Computed values

We ran r2SCAN+rVV10 on an O atom (in C4H12NO3Si; bonded to O and Si; accepting an H bond from O) of the adsorbed product of the step O-SiH2(NEt2)* + O3 → O-SiH(NEt2)(OOOH)* (earlier: SiH2(NEt2)2 binds at O-H and loses NEt2 as HNEt2) on α-cristobalite SiO2(101) with 4.9 single silanols per nm² (coverage 0.61 per nm²) (remark: the product may have lower forms) and found that its bond length d(O-O) is 1.48 angstrom, its d(O–Si) is 1.69 angstrom, its H-bond distance as acceptor, measured to the H on the donor O is 1.81 angstrom and its height relative to the topmost heavy atom of the surface before adsorption is 1.3 angstrom.